Computed values

dimerized (100) face of Si0.5Ge0.5 (2×1 reconstruction, every dimer atom singly H-terminated), reaction Si-H* + SiH3Cl → Si-Cl* + SiH4, 1.22 nm² of surface per supercell by r2SCAN+rVV10 (remark: one random arrangement of the alloy) -> Si–Cl separation at the saddle point for the bond that forms 2.60 Å, Si–H separation at the saddle point for the bond that forms 1.61 Å, dTS(Si–H) of the bond cleaved in the reaction 1.65 Å, lower bound on the imaginary frequency of the transition state 208 1/cm